First-principles data

a-InGaZnO4, In atom (bonded to 6 O; 2.67 Å from the defect) at interstitial H (charge -1; as a hydroxyl; nearest metals Zn at 2.4 Å, Zn at 2.4 Å, Zn at 2.5 Å, In at 2.7 Å and Ga at 2.8 Å) by r2SCAN (remark: such values missed their lab check, which had only other elements; a learned potential made the glass; metals trap two of the electrons, and in HSE06 such forms are almost never as stable as charge +1; includes a lasting rearrangement of the glass) -> ¹¹⁵In quadrupolar coupling constant C_Q -245 MHz, asymmetry ηQ of the quadrupole coupling tensor 0.13